Simulation summary

Q: What does r²SCAN give for AlB2Ti2 (Cmmm)?
A: The magnetic moment is 0.0 μB/atom.

Q: What does r²SCAN+rVV10 give for indium(III) selenide (P-3m1)?
A: The heat of formation is -0.7 eV/atom.
Measurements on In2Se3 (α) find a formation enthalpy of -344 kJ/mol (298.15 K, combustion calorimetry).

Task: estimate the Boltzmann equation in r²SCAN+rVV10 result for ordered Mg0.25Cd0.25Zn0.5Se (I-42m).
Answer: off-diagonal fraction κ_OD/κ_L at 300 K (BTE, r2SCAN) 1.52 %, lattice thermal conductivity anisotropy κ_max/κ_min at 300 K (dispersion-corrected r2SCAN) 1.11, lattice thermal conductivity along the least conductive direction at 300 K (dispersion-corrected r2SCAN) 6.58 W/mK, mean fractional phonon linewidth ⟨Γ/ω⟩ at T = 300 K from vdW-corrected r²SCAN 1.1 % and average lattice thermal conductivity at 300 K from the Boltzmann transport equation with r2SCAN 7.07 W/mK

Q: What does r²SCAN give for the ordered Mg0.75Zn0.25S(230) surface (Pmn2_1)?
A: The surface energy is 0.6 J m⁻².

Task: estimate the r²SCAN+DMFT at 600 K with a fixed double counting result for Fe3Ni13 (Im-3m).
Answer: relative resistivity variation (assumed scattering rate 1/τ → 0.1/τ) 23 % and κ_el (DMFT, PM phase, T = 600 K) 22.4 W/mK

Q: What does HSE give for AgCsTe3Zr (Cmcm)?
A: The computed bandgap is 0.2 eV.

Q: What does Eliashberg theory (on r²SCAN's linear response, with PBEsol's spin-orbit correction) give for CTa3 (R-3m)?
A: The γ (r2SCAN, with SOC correction if any) is 5.80 mJ/(mol K²), the T_c (anisotropic Eliashberg, r2SCAN, any SOC correction included) is 0.9 K, the electron-phonon mass enhancement parameter λ is 0.51, the isotropic Migdal–Eliashberg critical temperature is 0.7 K, the defect-free London length λ_L calculated with r2SCAN, including the spin-orbit correction if any is 62 nm and the intrinsic coherence length ξ_0 is 595 nm.

Task: estimate the r²SCAN+rVV10, with independent particles result for Pd2PrSn4 (Cmcm).
Answer: film extinction coefficient at 365 nm 2.84 and refractive index n of the film at 365 nm 2.34

Task: estimate the r²SCAN's bands fitted to HSE06's (with spin-orbit coupling) result for galenobismutite (Bi2PbS4).
Answer: E_g of the adopted band structure in HSE06 with spin-orbit interaction 1.03 eV

Q: What does r²SCAN give for Ca2O3Yb (P-3m1)?
A: The phonon MFP at 50% of cumulative κ_L at 300 K from the Boltzmann transport equation with r2SCAN is 16.5 nm and the four-phonon contribution to the total scattering rate of heat-carrying phonons at 300 K (BTE, r2SCAN) is 7.5 %.

Q: What does rev-vdW-DF2 give for tin sesquioxide (R-3)?
A: The crystallographic density D_x is 5.46 g/cc and the formation energy with respect to competing phases is 43 meV atom⁻¹.

Q: What does r²SCAN give for Ti3VC4 (Cmmm)?
A: The width of the photon-energy range with indefinite permittivity is 0.00 eV, the C* (CIE L*C*h) is 2, the L* is 76, the CIELAB a* is 0.00, the b* color value (+ yellow, − blue) is -2 and the smallest principal plasma frequency ħω_p is 4.51 eV.

Q: What does r²SCAN give for CuMg2InS4 (Pmn21)?
A: The average volume per atom is 22 A^3/atom.

Q: What does HSE give for Ag2Cl6Tc (R-3)?
A: The computed smallest direct gap is 2.69 eV and the computed SOC-corrected band gap is 2.60 eV.

Q: What does r²SCAN give for silicon monoselenide (Pmna)?
A: The crystallographic density D_x is 3.19 g/cc, the formation energy with respect to competing phases is 62 meV atom⁻¹ and the cohesive energy is 3.93 eV/atom.

Task: estimate the r²SCAN, for the best-conducting or the mean polarisation result for HfPd (Cmcm) (remark: above a zero of ε1 at 0.44 eV that is too damped to count).
Answer: lowest plasmon energy for the most conductive or the average polarisation 12.86 eV

Q: What does Boltzmann equation in the hybrid HSE06 give for Hg3S2Se (Cc) (temperature: 300)?
A: The phonon ⟨Γ/ω⟩ at 300 K (HSE06, BTE) is 6.89 %.

Task: estimate the HSE result for ordered InAs0.5P0.5 (P-4m2) (remark: without LO-TO splitting).
Answer: highest phonon wavenumber at q = 0 (without LO–TO splitting) 302 cm-1

Task: estimate the HSE result for HfO8Sr6 (Fm-3m).
Answer: computed bandgap 5.1 eV

Q: What does r²SCAN give for the BGe3Ta5(0001) surface (P6_3/mcm)?
A: The E_vac − E_F is 3.7 eV.

Task: estimate the r²SCAN+rVV10 result for the (010) surface of CuPS (Pnma).
Answer: surface energy 0.7 J m⁻²

Q: What does r²SCAN give for the GaInSe4Zn(110) surface (I-4) (remark: may be polar)?
A: The surface energy is 0.6 J m⁻².

Q: What does r²SCAN give for Cu2SnTe3 (Imm2)?
A: The magnetic moment is 0.0 μB/atom.

Task: estimate the AMSET without the carriers' screening of phonons (r²SCAN's bands fitted to HSE06's, with spin-orbit coupling) result for CdInSbTe (R3m).
Answer: relative contribution of polar optical phonons to hole scattering in the pure crystal at 600 K 89 %, p-type power factor anisotropy at 600 K (AMSET, best-axis peak over worst-axis value at the same doping) 1.5, maximum p-type power factor along the best axis at 600 K from AMSET 19.6 μW/(cm K²), p-type conductivity at p = 10¹⁹ cm⁻³ and 600 K (AMSET) 102 S/cm and hole mobility at p = 10¹⁹ cm⁻³ and 600 K (AMSET) 64 cm2/V·s

Task: estimate the r²SCAN+rVV10 result for CLa (I4/mmm).
Answer: shear elastic modulus 35 GPa and modulus of elasticity 92 GPa

Task: estimate the Ziman's formula (on r²SCAN's electron-phonon coupling, with PBEsol's spin-orbit correction) result for TaMo2 (I4/mmm).
Answer: phonon-limited TCR at 300 K (r2SCAN, including any SOC correction) 0.378 % per K

Task: estimate the r²SCAN result for the (311) surface of ScRuZn2 (Fm-3m) (remark: perhaps lowered by a distortion).
Answer: surface energy 1.3 J m⁻²

Q: What does GGA-PBEsol give for AsCuSiTi (P4/nmm)?
A: The average volume per atom is 14 A^3/atom.

Q: What does OFR2 give for AlBe2Os2 (P4/mbm)?
A: The heat of formation is -0.3 eV/atom.

Q: What does r²SCAN+DMFT at 600 K with a fixed double counting give for Co2GeTb2 (Cmmm) (double counting: fixed, bands: r2scan, kelvin: 600, wavelength: 5000) (remark: 4f levels left out)?
A: The paramagnetic gap from the DMFT optics calculation is 0.0 eV, the DMFT reflectance at 5000 nm is 86 %, the DMFT-calculated linear absorption coefficient for 5000 nm light is 31.1 per μm, the ∫σ_DMFT(ω)dω/∫σ_band(ω)dω for ħω below 0.5 eV is 105 %, the share of incident solar energy absorbed by a flat surface in DMFT is 40.4 % and the T_vis of a 10 nm metal film from DMFT is 25 %.

Q: What does r²SCAN give for the AlGe2SiY2(100) surface (Pnma)?
A: The E_vac − E_F is 4.1 eV.

Task: estimate the r²SCAN+rVV10 result for the melilite-type Ge2OS6Sr2Zn(201) surface.
Answer: surface energy 0.7 J m⁻²